DFT results

compound, system, method, remark, "energy change of reaction, separated reactants to products after desorption [eV]"
dimer-reconstructed Si(100)-(2×1) surface with each dimer atom capped by one H, "etch step (*Si)2(*SiH)SiH + H2O2(g) → (*Si)2(*SiH)Si(OH) + H2O(g) (H2O2 replacing H), 1.18 nm² cell", RPBE//r2SCAN+rVV10, not checked against measurements, -3.88